Calculated properties

## Fe2Al (space group I4/mmm)
r²SCAN results
color coordinate L*: 77
CIE a*: -1
b* coordinate in CIELAB colour space: 3
chroma in the CIE L*a*b* colour space: 3

## Sr2Pd3AlSn4 (space group P-4m2), 119Sn Mössbauer spectrum
r²SCAN results
mean IS (vs. CaSnO3 or SnO2): 1.83 mm/s

## KNaAmF6 (space group P-1)
r²SCAN results
effective hole mass along a direction 3° from the a axis: 22 mₑ

## CaCeAg2Br8 (space group P2/m)
r2SCAN+rVV10 results
effective hole mass parallel to b: 0.82 mₑ
effective hole mass 16° away from the [101] direction: 7.9 mₑ
effective hole mass 13° away from the [10−1] direction: 43 mₑ

## Fe2V3Sb(PO4)6 (space group P1)
r2SCAN+U results
hole effective mass mh* at 11° from [010]: 24 mₑ

## Sc4TaRh5 (space group P4/mmm)
r²SCAN results
free-carrier plasma frequency: 3.77 eV
root mean square (RMS) electron velocity on the Fermi surface: 4.19 ×10⁵ m/s
ρ0λ product: 15.7 ×10⁻¹⁶ Ω m²
smallest intraband plasma frequency: 3.19 eV
largest principal value of ωp: 4.73 eV
product of bulk resistivity and mean free path (ρ0λ) along the optimal axis: 11.0 ×10⁻¹⁶ Ω m²

## Cs2LaNpSe4 (space group P-3m1)
r2SCAN+rVV10 results
calculated electronic band gap: 0.56 eV

## C10H6Br2Cl4CuN2 (space group C2/c)
HSE06 results
calculated Eg^dir: 3.03 eV